Simulation summary

Within r²SCAN, MnNi4Be2Ga intermetallic (space group P4/mmm) is found to have a net magnetic moment μ of 0.0 μB per atom.

Within r2SCAN+rVV10, Zn2Nb2Te5 (space group P1) is found to have a net magnetic moment μ of 0.0 μB per atom.

LaMn3Au2 intermetallic (space group P6/mmm) was studied in r²SCAN (remark: the magnetic order is undecided), where its net magnetic moment μ equals 0.0 μB per atom.

Within r²SCAN, VCuSi2 (space group I4/mmm) is found to have a net magnetic moment μ of 0.0 μB per atom.

Rb3Li3CdCoMnSe6 (space group C2/m) was studied in r2SCAN+rVV10, where its net magnetic moment μ equals 0.0 μB per atom.

Within r²SCAN, CoGaAl2 intermetallic (space group P63cm) is found to have a net magnetic moment μ of 0.0 μB per atom.

Within r²SCAN, Cu3Zn3In intermetallic (space group P4/nmm) is found to have a net magnetic moment μ of 0.0 μB per atom.

TmFePd6 intermetallic (space group P4/mmm) was studied in r²SCAN (remark: 4f moments left out; the magnetic order is undecided), where its net magnetic moment μ equals 0.5 μB per atom.